{"formula": "amorphous InGaZnO4 of low density (4.75 g/cm³)", "case": "H on metal at interstitial H (charge -1)", "xc": "LAK on r2SCAN geometries", "remark": "such values missed their lab check, which had only other elements; a learned potential made the glass; some sites aren't minima in HSE06; some sites include a lasting rearrangement of the glass; most sites probably have a lower form", "mean magnitude of the ²H quadrupolar coupling constant C_Q over 32 sites [MHz]": 0.064, "magnitude of the ²H NQCC C_Q, lowest of 32 sites [MHz]": 0.034, "²H C_Q magnitude (max. of 32 sites) [MHz]": 0.096, "²H C_Q magnitude std. dev. (1σ, 32 sites) [MHz]": 0.015, "size of the quadrupole coupling C_Q of ²H (mean over the 8 sites where it's bonded to 1 Ga) [MHz]": 0.079, "size of the quadrupole coupling C_Q of ²H (mean over the 3 sites where it's bonded to 1 Ga and 1 Zn) [MHz]": 0.064}